Crystal & Symmetry & Theory & Remark & Alloy formation enthalpy from the R3m parent compounds In$_{4}$GaP$_{5}$ and Al$_{4}$GaP$_{5}$ [meV per atom] \\
\hline
ordered Al$_{0.4}$In$_{0.4}$Ga$_{0.2}$P & Pm & PBE+D3 & doubtful: it includes the strain energy of another functional's geometry & 5.553 \\